Simulation summary

When ZnSb2F8 (C2/m, no. 12) is calculated with r2SCAN+rVV10, the depth of the monolayer conduction band minimum below the vacuum level is 1.58 eV, the vertical distance between the top and bottom atoms of a layer is 3.01 angstrom, the stacking period per layer in the parent crystal is 4.87 angstrom and the minimum interatomic separation between neighbouring layers is 2.81 angstrom.